crystal; system; functional; theoretical band gap [eV]
Bi₄TeS₅; 2D slab; DFT-HSE06; 1.6